When monoclinic MnTiVO₄ [#8] is calculated with PBEsol, the formation energy is -2.25 eV/atom.